CuIr2Ni [I4/mmm] (with the lattice vectors of Co2NiCu) was studied in GGA-PBE, where its density of states within about 0.2 eV of the Fermi level equals 1.245 states/eV per atom, its mean Fermi velocity equals 3.600 10⁵ m/s, its largest spin moment on one atom equals 0.000 μB, its Drude plasma energy (mean over directions) equals 6.521 eV, its Drude plasma energy (in the basal plane) equals 7.227 eV and its Drude plasma energy (along c) equals 4.805 eV. AlAuLiPb [F-43m] was studied in SCAN, where its density of states within about 0.2 eV of the Fermi level equals 0.402 states/eV per atom and its mean Fermi velocity equals 9.602 10⁵ m/s. Within r²SCAN, C4MgOs2Ta [P4mm] is found to have a density of states within about 0.2 eV of the Fermi level of 0.283 states/eV per atom. Within DFT-LDA, S2Se2TaW [P3m1] (remark: doubtful: the average over energy may be far from the value at the Fermi level itself, and can even change the other way) is found to have a density of states within about 0.2 eV of the Fermi level of 0.439 states/eV per atom.